Q: What does hybrid DFT (HSE06) give for the (100) surface of RbLi2F3 (I4/mmm) (5.8 Å film)?
A: The ⟨d_NN⟩ is 2.026 Å, the z_max − z_min of the slab's atomic positions is 4.011 Å and the shortest interatomic distance is 1.797 Å.

Q: What does DFT (r2SCAN) give for the (110) surface of BaSr2Zn (P4/mmm) (11.2-Å-thick slab)?
A: The ⟨d_NN⟩ is 3.496 Å, the z_max − z_min of the slab's atomic positions is 9.349 Å and the shortest interatomic distance is 3.224 Å.